DFT results

## KGaTe2 (I-42d)
PET-OMAD-S+D3(BJ) (machine-learned potential) results
remark: doubtful: it relaxed to a cell whose proportions differ from the given one's by over 8%
formation energy from the elements: -0.6 eV/atom

## In2Au2Al3Sb7 (R3m, #160)
GGA-PBEsol results
formation energy from the elements: 0.0 eV/atom

## Ba5Bi2OSe (P4/mmm, #123)
r²SCAN+D4 results
remark: doubtful: it includes the strain energy of another functional's geometry
formation energy from the elements: -1.8 eV/atom

## Sc3Ir2Cd3 (P-62m)
GGA-PBEsol results
formation energy from the elements: -0.6 eV/atom

## ScAuPd4 (F-43m, #216)
MS0 results
formation energy from the elements: -0.5 eV/atom

## Ir3CuAl6 (P3m1)
LDA results
remark: doubtful: it includes the strain energy of another functional's geometry
formation energy from the elements: -0.7 eV/atom

## Hf3Zr3PtSb2 (P-62m, #189)
r²SCAN+rVV10 results
formation energy from the elements: -0.8 eV/atom

## HfCrN (P4/nmm, #129)
LDA results
formation energy from the elements: -1.4 eV/atom

## Zr2VAu (P4/mmm, #123)
GGA-PBEsol results
formation energy from the elements: -0.2 eV/atom

## In3GaN3Sb (P3m1, #156)
SCAN+rVV10 results
formation energy from the elements: -0.1 eV/atom

## LaPdGeN (P4/nmm, #129)
GGA-PBEsol results
formation energy from the elements: -1.0 eV/atom

## Mg5PrY2 (I4/mmm, #139)
MS-B86bl results
remark: doubtful: it includes the strain energy of another functional's geometry
formation energy from the elements: -0.1 eV/atom

## NaLaSn2O6 (P4/mmm, #123)
PBEsol+D3(BJ) results
remark: doubtful: it includes the strain energy of another functional's geometry
formation energy from the elements: -2.2 eV/atom

## BaPtSn (P2_13, #198)
WC results
remark: doubtful: it includes the strain energy of another functional's geometry
formation energy from the elements: -0.8 eV/atom

## Zr4PbC2Se (P-6m2)
PET-OMat-S (machine-learned potential) results
formation energy from the elements: -1.0 eV/atom

## Pd2GaS3 (Cm, #8)
r²SCAN results
formation energy from the elements: -0.5 eV/atom

## RuNi6Pd2 (Immm, #71)
GAM results
remark: doubtful: it includes the strain energy of another functional's geometry
formation energy from the elements: 0.1 eV/atom

## Sr2CaNP (Imma)
SevenNet-0+D3(BJ) (machine-learned potential) results
formation energy from the elements: -1.0 eV/atom

## ordered Zn0.5Cd0.5As4 (P-1, #2)
HSE06 results
remark: doubtful: it includes the strain energy of another functional's geometry
formation energy from the elements: -0.1 eV/atom

## CoPtAg2Al4 (P4mm, #99)
HSE06 results
formation energy from the elements: -0.4 eV/atom

## K2PbSnGeS4 (Cm)
WC results
remark: doubtful: it includes the strain energy of another functional's geometry
formation energy from the elements: -0.7 eV/atom

## Co3Ni2AgIn2 (R3m, #160)
GGA-PBEsol results
formation energy from the elements: 0.2 eV/atom

## Cu3In2Ge (Amm2)
vdW-DF-C09 results
formation energy from the elements: 0.2 eV/atom

## LaTa2Ge2 (I4/mmm, #139)
GGA-PBEsol results
formation energy from the elements: -0.6 eV/atom

## Ca2ZnS3 (P-3m1, #164)
GGA-PBEsol results
formation energy from the elements: -1.6 eV/atom

## Ca3Au2AgIn3 (P-62m, #189)
r²SCAN results
formation energy from the elements: -0.7 eV/atom

## ZnGd3O (R-3m, #166)
HSE06 results
formation energy from the elements: -1.2 eV/atom

## CoNi2Pd2Cu3 (P4mm, #99)
PET-OMat-S (machine-learned potential) results
formation energy from the elements: 0.0 eV/atom

## Sc3Al2Ga2N7 (R3m, #160)
r²SCAN results
formation energy from the elements: -1.4 eV/atom

## Ba2SrRhSe6 (Fm-3m, #225)
TM results
remark: doubtful: it includes the strain energy of another functional's geometry
formation energy from the elements: -1.1 eV/atom

## Rb2SrCdSb2 (P-4m2)
LDA results
remark: doubtful: it includes the strain energy of another functional's geometry
formation energy from the elements: -0.6 eV/atom

## CaPt4O8 (R-3m, #166)
MS0 results
remark: doubtful: it includes the strain energy of another functional's geometry
formation energy from the elements: -0.8 eV/atom